Compound; Space group; Theory; ρ_calc [g/cc]; Decomposition energy ΔEd (compound minus competing phases) [meV atom⁻¹]; Cohesive energy Ec [eV atom⁻¹]
orthorhombic BaInSbO; Pmn21, orthorhombic; DFT (r2SCAN); 5.66; -60; 4.04